{"compound": "Ti3VAl2N2", "space_group": "P3m1", "system": "(11-20)-oriented surface, 7.3 Å slab", "method": "DFT (LDA)", "DOS near E_F (about ±0.2 eV) [states/eV per atom]": 0.654}
{"compound": "GeSi3C", "space_group": "R-3m", "method": "r2SCAN+SOC", "DOS near E_F (about ±0.2 eV) [states/eV per atom]": 0.045}
{"compound": "Ti2In", "space_group": "P63/mmc", "system": "(11-20) surface, 9.4 Å film", "method": "hybrid DFT (HSE06)", "DOS near E_F (about ±0.2 eV) [states/eV per atom]": 0.788}
{"compound": "Nb5Pd4Au", "space_group": "P4/mmm", "system": "(110) surface, 7.9 Å film", "method": "HISS", "DOS near E_F (about ±0.2 eV) [states/eV per atom]": 0.635}
{"compound": "VCr5", "space_group": "Cmmm", "system": "(010) surface, 18.0 Å film", "method": "vdW-DF3-opt1", "DOS near E_F (about ±0.2 eV) [states/eV per atom]": 0.726}
{"compound": "InPd4Sb3", "space_group": "Imm2", "system": "(010)-oriented surface, 5.6 Å slab", "method": "DFT (r2SCAN)", "remark": "doubtful", "DOS near E_F (about ±0.2 eV) [states/eV per atom]": 0.864}
{"compound": "Mg2YNi", "space_group": "Cmcm", "system": "(010) surface, 9.9 Å film", "method": "DFT (LDA)", "DOS near E_F (about ±0.2 eV) [states/eV per atom]": 0.658}
{"compound": "La3Pd6Zn2Al", "space_group": "P-3m1", "system": "(10-10)-oriented surface, 14.7 Å slab", "method": "WC", "DOS near E_F (about ±0.2 eV) [states/eV per atom]": 0.551}
{"compound": "Sc3As2S", "system": "film, in (10-10) orientation,, film thickness ~10 Å, {211}-oriented with respect to the parent cubic axes, Bi in place of the outermost Sc", "method": "hybrid DFT (HSE06)", "DOS near E_F (about ±0.2 eV) [states/eV per atom]": 0.195}
{"compound": "TaPt2Pd", "space_group": "Pmmn", "method": "DFT-PBEsol", "DOS near E_F (about ±0.2 eV) [states/eV per atom]": 0.429, "G_H [GPa]": 103.0, "VRH-averaged elastic modulus E [GPa]": 275.0, "polycrystalline Poisson's ratio ν (Hill average)": 0.334, "longitudinal acoustic velocity (polycrystalline average) [km/s]": 4.730, "polycrystalline shear wave velocity [km/s]": 2.360}
{"compound": "TaNb5W2", "space_group": "I4/mmm", "system": "(100)-oriented surface, 4.6 Å slab", "method": "hybrid DFT (HSE06)", "DOS near E_F (about ±0.2 eV) [states/eV per atom]": 1.146}
{"compound": "HfFeNiSi2", "space_group": "I-4m2", "system": "(100)-oriented surface, 7.4 Å slab", "method": "hybrid DFT (HSE06)", "DOS near E_F (about ±0.2 eV) [states/eV per atom]": 0.332, "spin polarisation near the Fermi level [%]": 24.53, "largest local magnetic moment (spin contribution) [μ_B]": 2.568}
{"compound": "Y2ScIn2", "space_group": "P4/mbm", "system": "(100)-oriented surface, 7.8 Å slab", "method": "r2SCAN+D3(BJ)", "DOS near E_F (about ±0.2 eV) [states/eV per atom]": 1.170}
{"compound": "Mn3Co3Si2", "space_group": "R3m", "system": "(11-20)-oriented surface, 9.8 Å slab", "method": "DFT-PBEsol", "remark": "doubtful: the cells may be in different spin or electronic states, so their differences needn't come from the stated change", "DOS near E_F (about ±0.2 eV) [states/eV per atom]": 0.620, "spin polarisation near the Fermi level [%]": 41.45, "largest local magnetic moment (spin contribution) [μ_B]": 3.234}
{"compound": "Ti3Ir2Pt", "system": "film, in (101) orientation,, thickness ≈ 11 Å, indexed as {301} in the underlying tetragonal cell", "method": "DFT-PBEsol", "DOS near E_F (about ±0.2 eV) [states/eV per atom]": 0.979}
{"compound": "TiV2WN2", "space_group": "Imm2", "system": "(100)-oriented surface, 3.9 Å slab", "method": "DFT-PBEsol", "DOS near E_F (about ±0.2 eV) [states/eV per atom]": 0.580}